Simulation summary

Calculations on NaCdCrCl6 (P-31c) with r²SCAN+U+rVV10 yield a nearest neighbours (Cr–Cl) of 2.36 Å, a nearest neighbours (Cd–Cl) of 2.62 Å and a nearest neighbours (Na–Cl) of 2.79 Å.

With DFT-r2SCAN, we obtain for KCuScF6 (C2) a nearest neighbours (Cu–F) of 1.92 Å, a nearest neighbours (Sc–F) of 1.96 Å and a nearest neighbours (K–F) of 2.64 Å.

With DFT-r2SCAN, we obtain for Ti3Ta3Pt2 (R32) a nearest neighbours (Ti–Ta) of 2.54 Å and a nearest neighbours (Ta–Pt) of 2.83 Å.

Calculations on NbCrCo (Imma) with DFT-r2SCAN yield a nearest neighbours (Cr–Cr) of 2.34 Å, a nearest neighbours (Cr–Co) of 2.43 Å and a nearest neighbours (Nb–Co) of 2.78 Å.

With DFT-r2SCAN, we obtain for Mg4Ni3Pd (R-3m) a nearest neighbours (Mg–Ni) of 2.60 Å and a nearest neighbours (Mg–Pd) of 2.66 Å.

Calculations on Co5Ni (Amm2) with DFT-r2SCAN yield a nearest neighbours (Co–Co) of 2.45 Å and a nearest neighbours (Co–Ni) of 2.46 Å.

Calculations on Na3N (P6/mmm) with DFT-r2SCAN yield a nearest neighbours (Na–N) of 2.36 Å and a nearest neighbours (Na–Na) of 2.54 Å.

Calculations on Cs2Pu3Br8 (C2/m) with r²SCAN+rVV10 yield a nearest neighbours (Pu–Br) of 2.94 Å and a nearest neighbours (Cs–Br) of 3.45 Å.

With DFT-r2SCAN, we obtain for La4Ru2Cu (Cm) a nearest neighbours (La–Ru) of 2.72 Å, a nearest neighbours (Ru–Cu) of 2.83 Å and a nearest neighbours (La–Cu) of 2.98 Å.

With r²SCAN+rVV10, we obtain for Cs2PbO2 (P-1) a nearest neighbours (Pb–O) of 2.11 Å and a nearest neighbours (Cs–O) of 2.86 Å.

Calculations on Sr2InSi2 (P4/mbm) with DFT-r2SCAN yield a nearest neighbours (Si–Si) of 2.36 Å, a nearest neighbours (In–Si) of 3.00 Å and a nearest neighbours (Sr–Si) of 3.26 Å.

With DFT-r2SCAN, we obtain for YFe6Al6 (Immm) a nearest neighbours (Fe–Fe) of 2.48 Å, a nearest neighbours (Fe–Al) of 2.53 Å and a nearest neighbours (Y–Al) of 2.91 Å.

Calculations on YRhGe3 (Pmn2_1) with DFT-r2SCAN yield a nearest neighbours (Rh–Ge) of 2.37 Å and a nearest neighbours (Y–Ge) of 2.87 Å.

With r²SCAN+rVV10, we obtain for Y6GaSe4 (Cmcm) a nearest neighbours (Y–Se) of 2.79 Å and a nearest neighbours (Y–Ga) of 2.94 Å.

With DFT-r2SCAN, we obtain for ordered PdGa0.25Al0.75 (R3) a nearest neighbours (Pd–Al) of 2.55 Å and a nearest neighbours (Pd–Ga) of 2.56 Å.

Calculations on K2CaMnI6 (R-3) with r²SCAN+U+rVV10 yield a nearest neighbours (Mn–I) of 2.92 Å, a nearest neighbours (Ca–I) of 3.11 Å and a nearest neighbours (K–I) of 3.45 Å.